MnFe4Ga (space group P-1), (-221) surface
functional: DFT (r2SCAN)
electron work function: 4.6 eV

ScTaB4 (space group Immm), (102) surface
functional: DFT (r2SCAN)
electron work function: 4.1 eV

Y2Ni4AlSi3 (space group P-4m2), (112) surface, non-spin-polarized
functional: DFT (PBEsol)
electron work function: 4.2 eV

HfZrC (space group Imma), (110) surface
functional: DFT (r2SCAN)
electron work function: 3.6 eV

YHf2N3 (space group P-3m1), (10-12) surface
functional: DFT (r2SCAN)
electron work function: 1.8 eV

V3Mn3Si2 (space group R32), (02-21) surface
functional: DFT (r2SCAN)
electron work function: 4.2 eV

CaIn2 (space group P63/mmc), (20-23) surface
functional: r2SCAN+rVV10
electron work function: 3.8 eV

FePd5 (space group Cmmm), (100) surface
functional: DFT (r2SCAN)
electron work function: 4.8 eV

Hf6Zr3N (space group Cmc21), (110) surface
functional: DFT (r2SCAN)
electron work function: 3.6 eV

MgCoNi (space group Imma), (121) surface
functional: DFT (r2SCAN)
electron work function: 4.1 eV

Sc2Pd3Ga (space group P-3m1), (10-10) surface
functional: DFT (r2SCAN)
electron work function: 3.9 eV

CaRhP (space group P213), (100) surface
functional: DFT (r2SCAN)
electron work function: 3.6 eV

Hf4CN3 (space group R-3m), (01-15) surface
functional: DFT (r2SCAN)
electron work function: 3.1 eV

Au2HfIn (space group Fm-3m), (211) surface
functional: DFT (r2SCAN)
electron work function: 4.2 eV

Sc4GaS3 (space group R-3m), (01-18) surface
functional: DFT (r2SCAN)
electron work function: 3.1 eV

V2SnC MAX phase (space group P63/mmc), (0001) surface
functional: DFT (PBEsol)
electron work function: 4.7 eV

La4GeTe3 (space group Cmmm), (201) surface
functional: r2SCAN+rVV10
electron work function: 2.9 eV

Hf8ON2 (space group C2/m), (11-1) surface
functional: DFT (r2SCAN)
electron work function: 3.5 eV

BaCaSn2 (space group Cmcm), (130) surface
functional: DFT (r2SCAN)
electron work function: 2.5 eV

ZrTiCo (space group Pnma), (101) surface, non-spin-polarized
functional: DFT (r2SCAN)
electron work function: 3.6 eV

LiPd6In8 (space group R-3), (10-10) surface
functional: DFT (r2SCAN)
electron work function: 4.3 eV

Hf3InN (space group Cmcm), (041) surface
functional: DFT (r2SCAN)
electron work function: 4.3 eV

HfTa3Si2 (space group Fmm2), (110) surface
functional: DFT (r2SCAN)
electron work function: 3.9 eV

LaPtAu2 (space group C2/c), (130) surface
functional: DFT (r2SCAN)
electron work function: 4.1 eV